Calculated properties

tetragonal YCo2B2 (space group I4/mmm, #139) by r2SCAN + SOC (remark: not checked against measurements) -> squared Drude plasma frequency (ħω_p)² along a 15.3 eV², (ħω_p,c)² 25.8 eV²
tetragonal Sc3MgRu2 (space group P4/mmm, #123) by RPBE (remark: not checked against measurements) -> squared Drude plasma frequency (ħω_p)² along a 18.9 eV², (ħω_p,c)² 24.3 eV²
RhSi (space group Pnma) by RPBE (remark: not checked against measurements) -> squared Drude plasma frequency (ħω_p)² along a 1.29 eV², (ħω_p,b)² 10.8 eV², (ħω_p,c)² 4.99 eV²
cubic LiRhAl2 (space group Fm-3m, #225) by r2SCAN (remark: not checked against measurements) -> (ħω_p)² 54.0 eV²
hexagonal LuRh3B2 (space group P6/mmm, #191) by RPBE (remark: not checked against measurements) -> squared Drude plasma frequency (ħω_p)² along a 6.95 eV², (ħω_p,c)² 54.4 eV²
L12 NbZn3 (space group Pm-3m, #221) by PBEsol (remark: not checked against measurements) -> (ħω_p)² 21.1 eV²
AuCu3-type ScPd3 by r2SCAN (remark: not checked against measurements) -> (ħω_p)² 24.1 eV²
beta′-AgZn by r2SCAN (remark: not checked against measurements) -> (ħω_p)² 93.4 eV²
B19 MoRh by PBEsol (remark: not checked against measurements; the lattice has imaginary phonons at 295 K in one or more functionals) -> squared Drude plasma frequency (ħω_p)² along a 46.3 eV², (ħω_p,b)² 57.9 eV², (ħω_p,c)² 41.8 eV²
B2 MgAu (space group Pm-3m, #221) by PBEsol (remark: not checked against measurements) -> (ħω_p)² 78.0 eV²
hexagonal close-packed magnesium metal by PBEsol (remark: not checked against measurements) -> squared Drude plasma frequency (ħω_p)² along a 57.2 eV², (ħω_p,c)² 66.4 eV²
CsCl-type ruthenium monosilicide (space group Pm-3m, #221) by r2SCAN (remark: not checked against measurements) -> (ħω_p)² 33.1 eV²
L21 Ru2NbAl by PBEsol (remark: not checked against measurements; it has a gap in HSE06, so may be no metal) -> (ħω_p)² 2.44 eV²
orthorhombic Ti3B4 (space group Immm, #71) by PBEsol (remark: not checked against measurements) -> squared Drude plasma frequency (ħω_p)² along a 25.8 eV², (ħω_p,b)² 12.0 eV², (ħω_p,c)² 9.87 eV²
D022 TaNi3 (space group I4/mmm) by r2SCAN (remark: not checked against measurements) -> squared Drude plasma frequency (ħω_p)² along a 20.1 eV², (ħω_p,c)² 16.4 eV²
TiRe (space group Pm-3m) by r2SCAN (remark: not checked against measurements) -> (ħω_p)² 60.4 eV²